Within RPBE, grain boundary diffusion of H along the Σ5 (210)[001] symmetric tilt grain boundary in fcc Cu (remark: the same calculation in r2SCAN missed its lab check) is found to have a segregation energy referenced to the solute's lowest-energy site in bulk Cu (negative values favor segregation) of -0.22 eV.